DFT results

At the HSE06 level, VTiSe3 (R-3, No. 148) shows a computed band gap of 0.89 eV.
According to HSE06, Tl2HgAuCl6 (C2/m) has a computed band gap of 1.52 eV.
At the HSE06 level, SiO2 (C2221, No. 20) shows a computed band gap of 7.49 eV. Experimentally, SiO2 (phase not stated) has a band gap of 9.0 eV (300 K).
According to r2SCAN+rVV10, Cu3MnTe4 (P-43m) has a computed band gap of 0.00 eV.
At the r²SCAN level, VRuPd (Cmc21) shows a computed band gap of 0.00 eV.
At the HSE06 level, SCl2 (P212121, No. 19) shows a computed band gap of 3.25 eV.
At the HSE06 level, NiBa2Sb2 (C2/m, No. 12) shows a computed band gap of 0.00 eV.
At the HSE06 level, NbCrMnTe4 (Cm, No. 8) shows a computed band gap of 0.11 eV.
According to HSE06, BaCa(CO3)2 (P321) has a computed band gap of 6.10 eV.
According to HSE06, ZrTl3K3O8 (R-3m, No. 166) has a computed band gap of 2.19 eV.
According to HSE06, Y4SiAs2Se (I-4m2, No. 119) has a computed band gap of 0.00 eV.
At the r²SCAN level, Pt2RhSc (P4/mmm, No. 123) shows a computed band gap of 0.00 eV.
At the HSE06 level, Sn4MnSe5 (I4, No. 79) shows a computed band gap of 0.64 eV.
According to HSE06, Pm3OSF5 (Pm, No. 6) (remark: 4f levels left out) has a computed band gap of 4.66 eV.
According to r²SCAN, Hf2Ta3Ga4 (P21/c) has a computed band gap of 0.00 eV.
According to HSE06, Cr2VSe4 (C2/m) has a computed band gap of 1.42 eV.
According to HSE06, NiSr2F7 (P21/c, No. 14) has a computed band gap of 3.30 eV.
At the r2SCAN+U level, GaPtCuO4 (Imma, No. 74) shows a computed band gap of 0.92 eV.
At the HSE06 level, Sr2NaRbBr6 (R3, No. 146) shows a computed band gap of 5.67 eV.
According to HSE06, NiCu3Cl8 (C2/m, No. 12) has a computed band gap of 2.17 eV.
At the HSE06 level, Cu3BiO6 (Cmmm, No. 65) shows a computed band gap of 0.00 eV.
According to HSE06, Mn2Mg11O13 (Immm, No. 71) has a computed band gap of 4.13 eV.
At the HSE06 level, Y2PdGe2 (C2/m) shows a computed band gap of 0.00 eV.
At the HSE06 level, Ra4LiSb3O12 (Im-3m, No. 229) shows a computed band gap of 3.25 eV.
At the r²SCAN level, FeHf6P2 (P-62m, No. 189) shows a computed band gap of 0.00 eV.
According to HSE06, Na2CrPN4 (I-4) has a computed band gap of 1.46 eV.
According to HSE06, CsSrVBr6 (P312) has a computed band gap of 2.79 eV.
At the r²SCAN level, Sr2Au5Ga4 (Fmmm) shows a computed band gap of 0.00 eV.
At the HSE06 level, C20H10N4O2 (P-1, No. 2) shows a computed band gap of 1.83 eV.
At the HSE06 level, Ti3V5O16 (Cm) shows a computed band gap of 2.18 eV.
At the r2SCAN+rVV10 level, Bi3In2Ca (C2/c, No. 15) shows a computed band gap of 0.00 eV.
At the r2SCAN+rVV10 level, Er3DyNa4Se8 (R-3m, No. 166) (remark: 4f levels left out) shows a computed band gap of 2.20 eV.